DFT results

[HSE06-D3(BJ)//r2SCAN+rVV10 with a ωB97M-V cluster correction] α-cristobalite SiO2(101) with 4.9 NH2 per nm², etch step (*O)3Si(OH) + H2O(g) + H2O(g) → (*O)2Si(OH)2 + *OH + H2O(g) (H2O breaking the Si-O back bond, with a second H2O as the proton's relay), 1.63 nm² cell (remark: not checked against measurements; the surface is metastable, as it has a lower form): co-adsorption energy of both molecules before reaction (negative if bound) = -1.11 eV, reaction energy (from the separated reactants to the separated products) = 0.58 eV, reaction energy (from the separated reactants to the adsorbed products, before desorption) = 0.17 eV